DFT results

Calculations on AlV4SiO8 [F-43m] with r²SCAN yield a volume of 9.9 Å³/atom.